Formula & Symmetry & Case & Functional & Remark & Mean electron mass [m_e] \\
\hline
trigonal Al$_{5}$GaN$_{6}$ & P31m & - & DFT (LDA) & - & 0.33 \\
Zn6WTeN8 & Pm & - & DFT-PBEsol & - & 0.32 \\
tetragonal In$_{2}$Te$_{5}$ (diindium pentatelluride) & I4/m & - & vdW-DF-C09 & - & 0.33 \\
hexagonal Sr$_{2}$Cl$_{3}$I & P$\bar{6}$m2 & - & DFT-r2SCAN & - & 0.49 \\
Mg2Zn2SSeTe2 & Pm & - & GLLB-SC & - & 0.21 \\
B3PN2 & Cmc21 & - & r²SCAN+D4 & - & 0.38 \\
SnSSe & P3m1 & sheet, 4 layers & PBE+D3(BJ) & - & 0.36 \\
GaAl4As5 & Imm2 & - & DFT-PBE & doubtful & 0.33 \\
alpha-germanium(II) sulfide & - & sheet, 4-layer slab & DFT (LDA) & - & 2.36 \\
rhombohedral Al$_{2}$PAs & R3m & - & WC & - & 0.30 \\
monoclinic Pb$_{2}$Mg$_{4}$I$_{11}$Br & Pm & - & TPSS & doubtful & 0.83 \\
alpha-MoO3 & Pnma & sheet, 2 layers & vdW-DF2 & - & 0.73 \\
orthorhombic Sn$_{2}$GeSi$_{5}$ & Amm2 & - & r²SCAN+rVV10 & doubtful: the gap is so narrow that the bands may be inverted & 0.27 \\
rhombohedral Sn$_{3}$S$_{2}$Se$_{4}$ & R3 & - & PBE+D3(BJ) & - & 0.29 \\
NaAgLi2H8N4 & C2 & - & DFT-PBEsol & - & 0.55 \\
InGaSc2O6 & Cm & - & DFT (LDA) & - & 0.48 \\